Calculated properties

With r2SCAN, we obtain for the Ba-Al-Sn compound BaAlSn (#187) an unscreened Drude plasma energy of 3.35 eV, a lowest principal unscreened plasma frequency of 2.33 eV, a ħω of the lowest plasmon of 10.78 eV, an interband absorption onset energy of 0.46 eV, a solar absorptance at zero transmittance of 58 % and a visible light transmittance of a 10 nm film of 29 %.

Calculations on AgAuSn2Se4 (Fmm2) with r²SCAN+rVV10 yield an unscreened Drude plasma energy of 3.00 eV, a lowest principal unscreened plasma frequency of 0.89 eV, a ħω of the lowest plasmon of 14.55 eV, a solar absorptance at zero transmittance of 64 %, a visible light transmittance of a 10 nm film of 59 % and a width of the hyperbolic region of 0.70 eV.

Calculations on the Sr-Ni-Pd-Sn compound Sr2NiPd3Sn4 (#115) with r2SCAN yield an unscreened Drude plasma energy of 4.82 eV, a lowest principal unscreened plasma frequency of 3.19 eV, a ħω of the lowest plasmon of 12.05 eV, a plasmonic figure of merit −ε′/ε″ at 633 nm of 0.81, a solar absorptance at zero transmittance of 34 % and a visible light transmittance of a 10 nm film of 41 %.

With r2SCAN, we obtain for the Nd-Au-Al compound NdAu2Al2 (#129) an unscreened Drude plasma energy of 5.27 eV, a lowest principal unscreened plasma frequency of 4.34 eV, a ħω of the lowest plasmon of 12.44 eV, a plasmonic figure of merit −ε′/ε″ at 633 nm of 0.40, a solar absorptance at zero transmittance of 39 % and a visible light transmittance of a 10 nm film of 39 %.